Calculated properties

Task: estimate the the study of a defect (r2SCAN+rVV10, against HSE06's band edges) result for a Te vacancy in monoclinic Li5In2SbTe2Se2S4 (No. 3).
Answer: formation energy of the defect with the Fermi level at mid-gap, under growth conditions that favour it 1.81 eV

Task: estimate the HSE result for rhombohedral YSb3O6 (No. 148).
Answer: enthalpy of formation -1.81 eV atom⁻¹

Task: estimate the r²SCAN result for orthorhombic Sr2Pt8As (No. 38).
Answer: mass density 14.35 g/cm^3, energy relative to competing phases -21 meV/atom, cohesive energy per atom 5.43 eV atom⁻¹ and DOS at EF 0.46 per eV per atom

Q: What does r²SCAN give for KMoO3 (Pm-3m) (remark: the magnetic order is undecided)?
A: The largest atomic magnetic moment is 0.08 μ_B, the magnetisation μ0M is 0.03 T, the Fermi-level spin polarization magnitude is 4 % and the E(lowest non-FM order) − E(FM) is 0.4 meV per magnetic atom.

Q: What does r2SCAN+rVV10 give for triclinic Sb(N3)3 (No. 2)?
A: The enthalpy of formation is 0.56 eV atom⁻¹.

Q: What does r²SCAN give for the (122) surface of orthorhombic ordered Mg0.5Cd0.5As2 (No. 17) (remark: may be polar)?
A: The surface energy per unit area is 0.60 J m-2.

Q: What does r²SCAN give for rhombohedral ZnAu3O4 (No. 166)?
A: The high-frequency dielectric constant ε∞ (r2SCAN) is 5.19.

Q: What does r²SCAN give for tetragonal ScNiBN (No. 129)?
A: The average volume per atom is 10.0 Å³/atom.

Q: What does r²SCAN give for monoclinic InTa8B2Te8 (No. 8)?
A: The average volume per atom is 26.2 Å³/atom.

Q: What does r²SCAN give for tetragonal KNa2PO4 (No. 121)?
A: The G is 26 GPa and the elastic modulus is 66 GPa.

Task: estimate the r²SCAN result for a neutral N vacancy in Th5N6H2 (R-3m) (N-rich).
Answer: energy of formation 4.10 eV

Q: What does r2SCAN+rVV10 give for tetragonal ordered NaIn0.5Ga0.5Ge2N4 (No. 81)?
A: The bulk modulus K is 162 GPa.

Task: estimate the r2SCAN+rVV10 result for cubic Cs2NaScH6 (No. 225).
Answer: theoretical minimum vertical gap between the valence and conduction bands 3.27 eV

Task: estimate the HSE result for monoclinic LiCa3YO5 (No. 5).
Answer: theoretical minimum vertical gap between the valence and conduction bands 5.50 eV

Task: estimate the r²SCAN result for the (001) surface of tetragonal LiCuGa2S4 (No. 121) (remark: may be polar).
Answer: surface energy per unit area 1.39 J m-2

Q: What does r2SCAN+U give for monoclinic K16CoMo7O32 (No. 6)?
A: The average volume per atom is 18.4 Å³/atom.

Task: estimate the r2SCAN+rVV10 result for cubic Na6SrBr8 (No. 225).
Answer: enthalpy of formation -1.90 eV atom⁻¹

Q: What does r2SCAN+rVV10 give for Y3ScS6 (P21/m)?
A: The enthalpy of formation is -2.35 eV atom⁻¹.

Q: What does GGA-PBEsol give for monoclinic RbLa4InTe4 (No. 10)?
A: The magnetic moment per atom is 0.00 μB per atom.

Q: What does r2SCAN+U give for Mg13Ni4VO18 (C2/m)?
A: The theoretical energy band gap is 1.52 eV.

Task: estimate the r2SCAN+rVV10 result for rhombohedral CaMgTeSe (No. 160).
Answer: magnetic moment per atom 0.00 μB per atom

Q: What does r²SCAN give for tetragonal Bi2PtO4 (No. 130)?
A: The mass density is 9.95 g/cm^3, the energy relative to competing phases is 27 meV/atom, the cohesive energy per atom is 4.14 eV atom⁻¹ and the DOS at EF is 0.15 per eV per atom.

Task: estimate the r2SCAN+rVV10 result for the (001) surface of monoclinic TlCl3 (No. 12).
Answer: semilocal IP 8.37 eV and electron affinity (semilocal DFT) 5.83 eV

Q: What does the study of adsorption in HSE06 (starting from r2SCAN+rVV10's structures) give for the (110) surface of PdSiSe3 (P4/mnc) (slab: large)?
A: The energy of adsorption of CO from the Heyd–Scuseria–Ernzerhof (HSE06) functional is -0.27 eV.

Task: estimate the HSE result for orthorhombic BaTa2S4 (No. 57).
Answer: theoretical energy band gap 0.96 eV

Q: What does r²SCAN give for Zr28Ti8In8Pb5SnC20Bi6Te (Cm)?
A: The enthalpy of formation is -0.75 eV atom⁻¹.

Task: estimate the derived from HSE06, and from the study of doping limits (r2SCAN, against HSE06's band edges) result for hexagonal Lu3CuSiS7 (No. 173).
Answer: doping-limit window width 1.24 eV

Q: What does r2SCAN+rVV10 give for the (10-12) surface of trigonal SbTe3 (No. 164)?
A: The E_vac − EF is 4.82 eV.

Task: estimate the r2SCAN+rVV10 result for trigonal Ag12Ti5SnS18 (No. 143).
Answer: magnetic moment per atom 0.00 μB per atom

Q: What does r²SCAN give for monoclinic ZrWTeO8 (No. 3)?
A: The mass density is 6.19 g/cm^3, the energy relative to competing phases is 30 meV/atom and the cohesive energy per atom is 5.70 eV atom⁻¹.

Q: What does r²SCAN give for the (101) surface of orthorhombic AgTaO3 (No. 62)?
A: The surface energy per unit area is 0.99 J m-2.

Q: What does r²SCAN give for rhombohedral Zr7C6 (No. 166)?
A: The enthalpy of formation is -0.94 eV atom⁻¹.